First-principles data

We ran LDA on Ti₂Sr₂As₂OF₂ [I4/mmm] and found that its density of states within about 0.4 eV of the Fermi level is 0.387 states/eV per atom.
When a chlorine-for-sulfur substitution (Cl_S) (site 6 of 6) in WTaS₃Se [Pm] (1 in 12) is calculated with optB88-vdW (remark: doubtful: the cells may differ in a second way, such as a distortion that only some of them made, so their differences needn't come from the stated change), the density of states within about 0.4 eV of the Fermi level is 0.365 states/eV per atom.
We ran optB88-vdW on Sn₄Pd₂Ni [P1] and found that its density of states within about 0.4 eV of the Fermi level is 0.425 states/eV per atom.
When Ir₄ZrMg₃ [Im3̄m] is calculated with PBEsol, the density of states within about 0.4 eV of the Fermi level is 0.363 states/eV per atom.
When titanium trialuminide [I4/mmm] is calculated with HISS, the density of states within about 0.4 eV of the Fermi level is 0.267 states/eV per atom.
We ran PBEsol on a neutral nitrogen interstitial defect (Nᵢ) in Al₄CuTi [I4/mmm] (24-atom cell) and found that its density of states within about 0.4 eV of the Fermi level is 0.506 states/eV per atom.
When a nitrogen-for-carbon substitution (N_C) (site 5 of 7) in Ta₂Nb₃V₂C₇ [R3m] (14.3% N) is calculated with PBEsol, the density of states within about 0.4 eV of the Fermi level is 0.450 states/eV per atom.
We ran PBEsol on Mn substituting for Cu in TiCu2 [Fd-3m] (1 in 16) (remark: doubtful) and found that its density of states within about 0.4 eV of the Fermi level is 1.039 states/eV per atom, its spin polarisation near the Fermi level is 28.95 %, its net spin moment of the cell is 9.703 μB and its largest spin moment on one atom is 2.248 μB.
When a neutral Mn-on-Ta antisite in TaVMn2Ir2Al2 [P-4m2] (32-atom cell) is calculated with LDA, the density of states within about 0.4 eV of the Fermi level is 0.428 states/eV per atom, the spin polarisation near the Fermi level is 22.95 %, the net spin moment of the cell is 2.167 μB and the largest spin moment on one atom is 2.807 μB.
We ran HSE06 on a neutral zinc antisite on the magnesium site (Zn_Mg) in InZn₂LaMg [I4̄m2] (25-atom cell) and found that its density of states within about 0.4 eV of the Fermi level is 0.431 states/eV per atom.
When a niobium-for-tantalum substitution (Nb_Ta) in Mo₂W₄VTa [P4̄m2] (1 in 4) is calculated with r2SCAN, the density of states within about 0.4 eV of the Fermi level is 0.435 states/eV per atom.
When an antimony-for-phosphorus substitution (Sb_P) (site 3 of 5) in ordered NbAs₀.₃₇₅P₀.₆₂₅ [Pmm2] (20% Sb) is calculated with optB86b-vdW, the density of states within about 0.4 eV of the Fermi level is 0.350 states/eV per atom.
We ran GAM on SnGaFeZr₆ [P6̄] and found that its density of states within about 0.4 eV of the Fermi level is 1.068 states/eV per atom and its energy of mixing from Zr6FeGa2 and Zr6FeSn2 in the P-62m structure is -1.124 meV/atom.
We ran PBEsol on a neutral missing zirconium atom (v_Zr) in Ga₂Pd₄ZrSc [P6̄m2] (32-atom cell) and found that its density of states within about 0.4 eV of the Fermi level is 0.565 states/eV per atom.
When Zr8C5N3 [R-3m] is calculated with LDA+SOC, the density of states within about 0.4 eV of the Fermi level is 0.248 states/eV per atom.
When CuPd₂Mg [P4/mmm] is calculated with HISS, the density of states within about 0.4 eV of the Fermi level is 0.184 states/eV per atom.